First-principles data

Within LAK on r2SCAN geometries, 4H-SiC (P63mc) with Ti on 6.25% of the C sites (3.0×10²¹ cm⁻³) (periodic array of neutral dopants, site beside 4 Si (quasi-cubic), at the undoped r2SCAN lattice, site symmetry m, no spin-orbit coupling) (remark: not checked against measurements; the structure may be peculiar to so small a cell) is found to have a calculated mean energy of the fourth-lowest impurity band in the gap (above the valence band edge) of 3.20 eV, a calculated bottom of the fourth-lowest impurity band in the gap (above the valence band edge) of 3.01 eV, a calculated top of the fourth-lowest impurity band in the gap (above the valence band edge) of 3.47 eV, a filling of the fourth-lowest impurity band in the gap of 0.0 %, a share on Ti of the fourth-lowest impurity band in the gap of 51 % and a share on Ti's neighbors of the fourth-lowest impurity band in the gap of 15 %.